We ran PBEsol on InAl2N3 [P-3m1] (+3% uniaxial strain along [1-100], other dimensions held) and found that its strain energy per atom is 11.44 meV atom⁻¹ and its σ (uniaxial, tension positive) is 12.38 GPa.
We ran r2SCAN on orthorhombic CsH2I [Pmmn] (+2.4% biaxial strain in the (001) plane, other dimensions held) and found that its strain energy per atom is 2.219 meV atom⁻¹ and its average of the two in-plane principal stresses (tension taken as positive) is 0.432 GPa.
When tetragonal SnMgO2 [I4mm] (+1% biaxial strain in the (100) plane) is calculated with LDA, the strain energy per atom is 0.447 meV atom⁻¹ and the average of the two in-plane principal stresses (tension taken as positive) is 0.530 GPa.
When rock-salt quicklime (-1.6% biaxial strain in the (111) plane) is calculated with r2SCAN, the strain energy per atom is 5.697 meV atom⁻¹ and the average of the two in-plane principal stresses (tension taken as positive) is -4.226 GPa.
When chalcopyrite AgGaS2 [I-42d] (+1.5% uniaxial strain along [001], other dimensions held) is calculated with N12, the strain energy per atom is 0.788 meV atom⁻¹ and the σ (uniaxial, tension positive) is 1.215 GPa.
When tetragonal AlGe2Sb [I-42d] (+0.8% biaxial strain in the (001) plane) is calculated with optB86b-vdW, the strain energy per atom is 0.894 meV atom⁻¹ and the average of the two in-plane principal stresses (tension taken as positive) is 0.644 GPa.
We ran r2SCAN on trigonal TiZrHfBa3O9 [P3m1] (+1% biaxial strain in the (0001) plane) and found that its strain energy per atom is 2.990 meV atom⁻¹ and its average of the two in-plane principal stresses (tension taken as positive) is 3.372 GPa.
We ran PBEsol+D3(BJ) on CsSrCO3F [P-6m2] (+1.5% biaxial strain in the (11-20) plane, other dimensions held) and found that its strain energy per atom is 1.625 meV atom⁻¹ and its average of the two in-plane principal stresses (tension taken as positive) is 1.712 GPa.